## BiAlPt2Zr2(110) surface (space group I-42d), 11.2 Å film
HISS+SOC results
remark: doubtful: the gap is so narrow that the bands may be crossed or inverted
theoretical lowest direct bandgap: 0.223 eV

## HfCu2S3(100) surface (space group P2_1/m), 6.0 Å film
HSE12s+SOC results
theoretical lowest direct bandgap: 1.833 eV

## ZnBeS2(110) surface (space group Pmn2_1), 9.7 Å film
DFT (PBEsol) results
theoretical lowest direct bandgap: 2.177 eV

## YAgS2, (001) film, about 12 Å thick (on the ordered crystal's own axes), with Te for the outermost S
HSE06 hybrid DFT results
theoretical lowest direct bandgap: 2.494 eV